Computed values

| compound | symmetry | theory | remark | energy of mixing from PdP2O6 and PdP2S6 in the Pmna structure [meV/atom] |
|---|---|---|---|---|
| Pd2P4S5O7 | P1, no. 1 | HSE | doubtful: the cell and its end members may not have kept one structure | 5.852 |